According to PBEsol, Reuss's bound at 300 K, rhombohedral Mg2Zn2Mo5N9 in No. 160 has a PBEsol Reuss bulk modulus KR at room temperature of 259.4 GPa. At the a learned potential, on a structure that the potential relaxed and DFT didn't level, tetragonal Ta8CPTe8 in No. 89 shows a volume of the MLFF-optimized structure without DFT optimization of 27.91 A^3/atom, a MLIP formation energy (MLIP-relaxed structure, no DFT relaxation) of -0.412 eV atom⁻¹ and a ML-potential decomposition energy (negative if stable, structure relaxed by the potential and not by DFT) of 165 meV/atom.